Computed values

AM05+SOC run on fcc Co, Sc on a lattice site, 1 out of 27 finished: density of states within about 0.4 eV of the Fermi energy = 1.137 states/eV per atom, largest local magnetic moment (spin contribution) = 1.608 μB, magnitude of the largest atomic orbital magnetic moment = 0.072 μB
r2SCAN+rVV10 run on La2IrNi4Sb3 [P-4m2] finished: density of states within about 0.4 eV of the Fermi energy = 0.874 states/eV per atom
DFT-PBEsol run on Al₅CuMoW [P4/mmm], Ti substitutional on W, 1 out of 4 finished: density of states within about 0.4 eV of the Fermi energy = 0.306 states/eV per atom
DFT-PBEsol run on Y2NbIr3 [P63/mmc], Sc substituting for Y, 1 in 12 finished: density of states within about 0.4 eV of the Fermi energy = 0.684 states/eV per atom
r2SCAN+rVV10 run on BaCaMn2O5 [P4/mmm], Y substituting for Ca, 1 in 4 (remark: not the ground state) finished: density of states within about 0.4 eV of the Fermi energy = 0.167 states/eV per atom, spin polarization near the Fermi level = 98.94 %, total spin magnetic moment of the cell = 33 μB, largest local magnetic moment (spin contribution) = 3.526 μB
r2SCAN+D3(BJ)-ATM run on HgSn3SbAs [P21/m] finished: density of states within about 0.4 eV of the Fermi energy = 0.432 states/eV per atom
optB88-vdW run on Co₉Ir₅ [P3m1] finished: density of states within about 0.4 eV of the Fermi energy = 1.279 states/eV per atom, spin polarization near the Fermi level = -4.42 %, largest local magnetic moment (spin contribution) = 1.604 μB
DFT-PBEsol run on InIr₂Zr [I4/mmm] finished: density of states within about 0.4 eV of the Fermi energy = 0.263 states/eV per atom
DFT-PBEsol run on B2 NiMn [Pm-3m], As substituting for Ni, 1 in 16 finished: density of states within about 0.4 eV of the Fermi energy = 0.880 states/eV per atom, spin polarization near the Fermi level = -41.46 %, total spin magnetic moment of the cell = 65.56 μB, largest local magnetic moment (spin contribution) = 3.360 μB
HSE12s run on NiPd₃Se₆ [R3], neutral vacant Pd site (site 1 of 3), 30-site supercell finished: density of states within about 0.4 eV of the Fermi energy = 0.420 states/eV per atom
DFT-PBEsol run on HfTiCu3 [P4/nmm], Ta substituting for Hf, 1 in 8 finished: density of states within about 0.4 eV of the Fermi energy = 0.501 states/eV per atom
r2SCAN+D3(BJ) run on Nb₃S₄ [P3̄m1], Zr substitutional on Nb (site 1 of 2), 1 out of 12 finished: density of states within about 0.4 eV of the Fermi energy = 0.271 states/eV per atom
SOGGA run on Mo₂NbW₃ [P4/mmm] finished: density of states within about 0.4 eV of the Fermi energy = 0.478 states/eV per atom
DFT-PBEsol run on Si₄Ti₅ [P4₁2₁2], Hf substitutional on Ti (14-fold site), 1 out of 20 finished: density of states within about 0.4 eV of the Fermi energy = 0.624 states/eV per atom
DFT-HSE06 run on Mo₅NbP₇Ta [P3m1], Cl substitutional on P (site 2 of 7), 1 out of 21 finished: density of states within about 0.4 eV of the Fermi energy = 0.357 states/eV per atom
DFT-PBEsol run on Al₇Co₂GeMn₆ [P4mm], distant dopant pair finished: density of states within about 0.4 eV of the Fermi energy = 0.540 states/eV per atom, spin polarization near the Fermi level = -32.46 %, total spin magnetic moment of the cell = 26.27 μB, largest local magnetic moment (spin contribution) = 2.271 μB, pair association energy (negative favors association) = 0.142 eV